{"formula": "Mg3Ta2W3Au4", "sg": "P4/mmm", "xc": "DFT-r2SCAN", "magnetic moment [μB/atom]": 0.00}
{"formula": "YSc3B8", "sg": "P6/mmm", "xc": "DFT-r2SCAN", "magnetic moment [μB/atom]": 0.00}
{"formula": "Ta2V4O9", "sg": "R-3", "xc": "r2SCAN+U", "magnetic moment [μB/atom]": 0.00}
{"formula": "AlHf3S6", "sg": "C2/m", "xc": "r2SCAN+rVV10", "magnetic moment [μB/atom]": 0.00}
{"formula": "ScNi4As2", "sg": "P42/mnm", "xc": "DFT-r2SCAN", "magnetic moment [μB/atom]": 0.00}
{"formula": "AlTiO3", "sg": "C2", "xc": "r2SCAN+U", "magnetic moment [μB/atom]": 0.00}
{"formula": "CeTiN2", "sg": "Pnma", "xc": "DFT-r2SCAN", "remark": "the magnetic order is undecided", "magnetic moment [μB/atom]": 0.04}
{"formula": "Sc7Ni2Ga", "sg": "P42/nmc", "xc": "DFT-r2SCAN", "magnetic moment [μB/atom]": 0.00}
{"formula": "thallium bismuth disulfide (TlBiS2)", "sg": "R-3m", "xc": "r2SCAN+rVV10", "magnetic moment [μB/atom]": 0.00}
{"formula": "CdZnGa2", "sg": "P42/mnm", "xc": "DFT-r2SCAN", "magnetic moment [μB/atom]": 0.00}
{"formula": "Cs2CuSbSe4", "sg": "Fddd", "xc": "DFT-r2SCAN", "magnetic moment [μB/atom]": 0.00}
{"formula": "Co3RuSi4", "sg": "R3", "xc": "DFT-r2SCAN", "magnetic moment [μB/atom]": 0.00}
{"formula": "LiCuB2S4", "sg": "I-4", "xc": "DFT-HSE06", "magnetic moment [μB/atom]": 0.00}
{"formula": "CuAl4", "sg": "I4/mmm", "xc": "DFT-r2SCAN", "magnetic moment [μB/atom]": 0.00}
{"formula": "Lu5Y5Ni4Pt4Cu2Pb2Sb8", "sg": "I-4", "xc": "DFT-r2SCAN", "magnetic moment [μB/atom]": 0.00}
{"formula": "Tl2Hg2ZnS4", "sg": "C2/c", "xc": "r2SCAN+rVV10", "magnetic moment [μB/atom]": 0.00}
{"formula": "CaGa2Si2As2", "sg": "P-3m1", "xc": "r2SCAN+rVV10", "magnetic moment [μB/atom]": 0.00}
{"formula": "Zr2Ru3SiTe", "sg": "R3m", "xc": "revTPSS", "magnetic moment [μB/atom]": 0.00}
{"formula": "Be2AuAlO4", "sg": "P-3m1", "xc": "DFT-r2SCAN", "magnetic moment [μB/atom]": 0.00}
{"formula": "BaZn2Sb2", "sg": "Pnma", "xc": "HSE06+D3", "magnetic moment [μB/atom]": 0.00}
{"formula": "MgGa6SiO12", "sg": "R-3", "xc": "DFT-r2SCAN", "magnetic moment [μB/atom]": 0.00}
{"formula": "RaCu", "sg": "P63/mmc", "xc": "DFT-r2SCAN", "magnetic moment [μB/atom]": 0.00}
{"formula": "ZrGeO4", "sg": "Cmmm", "xc": "DFT-r2SCAN", "magnetic moment [μB/atom]": 0.00}
{"formula": "Sb8Te9", "sg": "P-3m1", "xc": "rev-vdW-DF2", "magnetic moment [μB/atom]": 0.00}